Calculated properties

crystal  space group  system  functional  remark  result
Pb$_{2}$Ge$_{3}$  No. 12  -  DFT-HSE06  -  density of electronic states g(E) within roughly 0.2 eV on either side of the Fermi level 0.106 states/eV per atom
ordered Hf$_{0.25}$Zr$_{0.75}$VGe  No. 107  -  DFT-PBEsol  -  bulk modulus 163 GPa
Ta$_{2}$NbCN$_{2}$  No. 6  strained +4.5% in shear between [100] and [010]  PET-OMat-S (machine-learned potential)  -  E$_{strained}$ − E$_{unstrained}$ 11.31 meV/atom; shear stress 6.817 GPa
Ca2O2Cl3  C2/m  -  DFT-r2SCAN  -  atomic volume 21.9 A^3/atom
RbCaSbI$_{6}$  No. 149  (0001) biaxial strain, ε = +1.5%  DFT-r2SCAN  without LO-TO splitting  highest optical phonon frequency at Γ 179 1/cm
Na$_{3}$Ag$_{2}$AuF$_{6}$  No. 12  biaxially strained by +1.6% in the (001) plane, cell otherwise fixed  r2SCAN+D3(BJ)-ATM  -  relative permittivity ε$_{r}$ (electronic contribution, averaged over directions) 3.123; direction-averaged n(0) 1.767
AgCuSn$_{4}$  No. 123  -  LDA (VWN)  -  density of electronic states g(E) within roughly 0.2 eV on either side of the Fermi level 0.467 states/eV per atom
TiTe$_{2}$ (titanium(IV) telluride)  No. 186  (0001) biaxial strain, ε = +4.5%  DFT (LDA)  -  minimum optical phonon frequency ω$_{min}$ at the Γ point (imaginary modes negative) 21.60 1/cm
RuPt$_{3}$Ni$_{2}$  No. 156  -  PET-OMat-S (machine-learned potential)  -  G$_{Hill}$ 59.66 GPa; polycrystalline Young's modulus (Hill) 165.0 GPa; elastic stiffness constant C$_{11}$ 370.0 GPa; elastic stiffness constant C$_{12}$ 188.5 GPa; elastic stiffness constant C$_{13}$ 167.7 GPa; elastic stiffness constant C$_{33}$ 329.5 GPa
NaAgF$_{2}$  No. 11  -  DD-RSH-CAM  -  calculated energy band gap 5.48 eV
Li7AgO4  P-43m  -  MS-PBEl  doubtful: the cell and its end members may not have kept one structure  mixing energy relative to Li$_{2}$O and Ag$_{2}$O in the Fm$\bar{3}$m structure 82.66 meV/atom
LaPtZn2  R3m  -  rMS-RPBEl  doubtful: it includes the strain energy of another functional's geometry  formation energy from the elements -0.64 eV/atom
CdHfAs$_{2}$  No. 166  -  BEEF-vdW  -  atomic volume 22.6 A^3/atom
Ba3SrGe2Te8  Pm  -  DFT-PBEsol  doubtful: the gap is so narrow that the bands may be inverted  hole effective mass m$_{h}$* harmonically averaged over directions 0.234 m0
ZrTiAs  No. 139  under an applied pressure of 15 GPa  DFT (LDA)  -  density of electronic states g(E) within roughly 0.2 eV on either side of the Fermi level 0.519 states/eV per atom
Sn3Si  P-4m2  -  PET-MAD-S 1.6 (machine-learned potential)  -  mixing energy relative to Si and Sn in the Fd$\bar{3}$m structure 117.3 meV/atom